DFT results

With GGA-PBEsol, we obtain for Ti2Te (P6_3/mmc) a cell volume per atom of 19.4 Å³ per atom. With HSE06+D3(BJ), we obtain for ordered W0.75Mo0.25O2 (Pmm2) a cell volume per atom of 11.0 Å³ per atom. With PET-OMat-S (machine-learned potential), we obtain for ZnSiN2 (zinc silicon nitride) (R3m) a cell volume per atom of 10.8 Å³ per atom. With HSE, we obtain for CaO3 (Aea2) a cell volume per atom of 12.3 Å³ per atom.